Calculations on orthorhombic BaAgAuGa2 (Imm2) with vdW-DF2 yield a D(E) averaged from about 0.2 eV below to about 0.2 eV above EF of 0.472 states/eV per atom. With PBEsol, we obtain for trigonal YScCu2Ga2 (P-3m1) a D(E) averaged from about 0.2 eV below to about 0.2 eV above EF of 0.487 states/eV per atom, a GH of 61.54 GPa, a Hill-averaged Young's modulus of 152.6 GPa, an elastic stiffness coefficient c11 of 213.1 GPa, an elastic stiffness coefficient c12 of 67.55 GPa and an elastic stiffness coefficient c13 of 47.88 GPa. With PBEsol, we obtain for Pb4GeSn3 (Amm2) a D(E) averaged from about 0.2 eV below to about 0.2 eV above EF of 0.202 states/eV per atom. With r2SCAN+SOC, we obtain for Y5C (R-3m) a D(E) averaged from about 0.2 eV below to about 0.2 eV above EF of 1.098 states/eV per atom. Calculations on tetragonal BaAgO2 (P4/mmm) with HSE12s+SOC yield a D(E) averaged from about 0.2 eV below to about 0.2 eV above EF of 0.126 states/eV per atom. With BEEF-vdW, we obtain for rhombohedral PdNiSn4 (R-3m) a D(E) averaged from about 0.2 eV below to about 0.2 eV above EF of 0.445 states/eV per atom. Calculations on TaWS3Te (P3m1) (+3% uniaxial strain along [1-100]) with rVV10 yield a D(E) averaged from about 0.2 eV below to about 0.2 eV above EF of 0.480 states/eV per atom, an energy relative to the unstrained structure of 9.479 meV atom⁻¹ and a σ (uniaxial, tension positive) of 4.666 GPa. Calculations on inverse perovskite Sc3InN (-1.2% uniaxial strain along [110]) with r2SCAN yield a D(E) averaged from about 0.2 eV below to about 0.2 eV above EF of 0.471 states/eV per atom, an energy relative to the unstrained structure of 1.721 meV atom⁻¹ and a σ (uniaxial, tension positive) of -2.650 GPa.